| Crystal | Case | Theory | Remark | C 1s core-level binding energy (CLBE, from the surface's pre-adsorption vacuum level, aligned to one measured peak) [eV] |
|---|---|---|---|---|
| amorphous Al2O3 with 7.2 OH per nm² | C atom (in a molecule with no bond to the surface; bonded to H, C and S; one of 2 alike) of intact adsorbed thiophene, coverage 0.90 per nm² | HSE06 ΔSCF on r2SCAN+rVV10 geometries | its lab check passed, but had no case like this; one small patch, and a learned potential made the glass; the surface is metastable, as it has a lower form; a bond of the surface opens | 289.95 |
| bare (10-10) face of AlN | C atom (in C3H9Si; bonded to 3 H and Si; one of 2 alike) of the adsorbed product of the step SiMe3(NMe2) → SiMe3* + NMe2*, coverage = 1.08/nm2 | PBEsol ΔSCF on r2SCAN+rVV10 geometries | its lab check passed, but had no case like this; the product may have lower forms | 288.73 |
| a-SiO₂ (4.1 OH/nm²) | C atom (in C3H9OSi; bonded to 3 H and O) of the adsorbed product of the step O-H* + SiMe3(OMe) → O-SiMe2(OMe)* + CH4, coverage = 0.69/nm2 | PBEsol ΔSCF on r2SCAN+rVV10 geometries | its lab check passed, but had no case like this; one small patch, and a learned potential made the glass; the surface is metastable, as it has a lower form; the product may have lower forms | 292.09 |
| OH-terminated β-Ga₂O₃(010) with 5.8 terminal and 5.8 bridging hydroxyls per nm² | C atom (in C9H24HfN3; bonded to 3 H and N; one of 3 alike) of the adsorbed product of the step O-H* + Hf(NEtMe)4 → O-Hf(NEtMe)3* + HNEtMe, coverage = 0.73/nm2 | r2SCAN ΔSCF on r2SCAN+rVV10 geometries | its lab check passed, but had no case like this; the product may have lower forms | 289.78 |